| Compound | Symmetry | Case | Theory | Result |
|---|---|---|---|---|
| (1 1 0)-oriented B1 CeN surface | - | thickness t = 7.1 Å | DFT-r2SCAN | specific surface energy 1.72 J/m² |
| AuNi5Te8 | I-4m2 | neutral tellurium vacancy (next to 4 Ni), 28-atom host supercell | LAK | near-Fermi-level density of states (DOS, window half-width ≈ 0.4 eV) 0.539 states/eV per atom |